## Au$_{2}$CuPbTe$_{4}$ in #121
DFT-PBEsol results
K$_{0}$: 55 GPa